crystal & space group & system & method & remark & calculated bandgap [eV] & experiment \\
\hline
tetragonal Co$_{2}$RhTa & P4/mmm, No. 123 & -3% (100) biaxial strain & PBEsol & - & 0.00 & - \\
GaAsS4 & I-4 & on the lattice of InAsS4 & HSE06 & - & 3.23 & - \\
orthorhombic Fe$_{4}$NiPt & Cmmm, No. 65 & (001) biaxial strain, ε$_{∥}$ = +1.6%, ε$_{⊥}$ = 0 & r2SCAN & - & 0.00 & - \\
cubic Rh$_{3}$W & Pm$\bar{3}$m, No. 221 & - & vdW-DF-cx & - & 0.00 & - \\
epsilon-Ag$_{3}$Sn & Pmmn, No. 59 & +4.5% [010]/[001] shear strain & OFR2 & - & 0.00 & unstrained Ag3Sn (Pmmn): band gap = 0 eV (a metal, no gap) \\
delafossite AgInO$_{2}$ & - & - & M06-SX & - & 1.97 & band gap = 1.9 eV (α, delafossite) \\
orthorhombic ordered VS$_{0.5}$Se$_{1.5}$ & Pmm2, No. 25 & constrained to the Mo$_{2}$SSe$_{3}$ lattice & r2SCAN+D3(BJ) & doubtful: so small a gap may close between the k-points & 0.10 & - \\
hexagonal BGaV$_{2}$ & P6$_{3}$/mmc, No. 194 & - & PBEsol & - & 0.00 & - \\
Ag4Cd2SnGeS8 & Pm & at 4.5 GPa & HSE06 & - & 1.74 & - \\
rhombohedral COTe & R3m, No. 160 & under 0.5 GPa & HISS & - & 3.98 & - \\
tetragonal Ag$_{2}$La$_{5}$Sn & I4/mcm, No. 140 & - & HSE06 & - & 0.00 & - \\
tetragonal Co$_{2}$CrGa$_{2}$Ir$_{2}$Zn & P4mm, No. 99 & - & PBEsol & - & 0.00 & - \\